1. GdVO4 [P2/c, #13], constrained to the GdTaO4 lattice: HSE12s (remark: doubtful) harmonic average of the effective mass of holes over crystal directions 1.880 m_0
2. InGa2Al3As6 [P3m1, #156], +1.6% strain along the [11-20] axis, no transverse cell relaxation: r²SCAN+D3(BJ) harmonic average of the effective mass of holes over crystal directions 0.259 m_0
3. Tl2SCl4Br2 [I4/mmm], on the lattice of Cs2SCl4Br2: DFT-PBEsol harmonic average of the effective mass of holes over crystal directions 1.925 m_0
4. ordered Sn0.5Si0.5O2 [Cmmm, #65]: DFT-PBEsol harmonic average of the effective mass of holes over crystal directions 1.339 m_0
5. ZrSn5N8 [R-3m]: DFT-r2SCAN (remark: doubtful) harmonic average of the effective mass of holes over crystal directions 1.235 m_0
6. LiNbIrIn [F-43m, #216]: LDA (VWN) harmonic average of the effective mass of holes over crystal directions 0.242 m_0
7. Li3ClI2 [Imm2, #44]: TASK harmonic average of the effective mass of holes over crystal directions 1.166 m_0
8. cubic perovskite KTaO3: DFT-r2SCAN (remark: doubtful) harmonic average of the effective mass of holes over crystal directions 1.476 m_0
9. Bi2Ge3O9 [P6_3/m, #176], (11-20) plane strained biaxially by -3.6%, remaining dimensions unchanged: rev-vdW-DF2 harmonic average of the effective mass of holes over crystal directions 1.175 m_0, strain energy E_s 19.60 meV/atom, average in-plane stress (tensile positive) -6.018 GPa
10. PbC2O4 [C2/c], +1.6% biaxial strain in the (010) plane: rev-vdW-DF2 (remark: doubtful) harmonic average of the effective mass of holes over crystal directions 1.796 m_0
11. C18H16O4S2 [P21/c], at 2 GPa: DFT (LDA) harmonic average of the effective mass of holes over crystal directions 1.799 m_0
12. RbZn2Cl5 [C2, #5]: DFT-PBEsol (remark: doubtful) harmonic average of the effective mass of holes over crystal directions 1.650 m_0
13. InPS [C2/m, #12]: PBEsol+D3(BJ) harmonic average of the effective mass of holes over crystal directions 0.943 m_0
14. Al3B2As4Sb [Cm, #8]: DFT-r2SCAN harmonic average of the effective mass of holes over crystal directions 0.228 m_0
15. C3H9ClPb [P21/m]: rVV10 (remark: doubtful) harmonic average of the effective mass of holes over crystal directions 2.353 m_0
16. Ca3BeN2O [P4/mmm, #123]: PBEsol+U harmonic average of the effective mass of holes over crystal directions 0.697 m_0